First-principles data

According to r2SCAN+rVV10, a hexagonal TaB2(10-12)/cubic BaTe(100) junction has a shortest distance across the interface of 2.82 angstrom and an interface dipole of 1.30 eV.
According to r2SCAN+rVV10, a hexagonal NbN(10-10)/tetragonal MgTa2O6(100) junction has a shortest distance across the interface of 2.07 angstrom and an interface dipole of -0.55 eV.
At the r2SCAN+rVV10 level, an orthorhombic Si2CN4(100)/cubic Au(111) junction (remark: an idealized interface; this method failed its lab check) shows an inverse interface capacitance (electronic and ionic response) of -1.8 m²/F and a relaxed-ion equivalent oxide thickness change ΔEOT of -0.6 angstrom.
According to r2SCAN with HSE06 band edges, Pt3Ga on AlN(0001) (remark: this method failed its lab check) has a φBn of 3.28 eV and a φBp of 2.33 eV.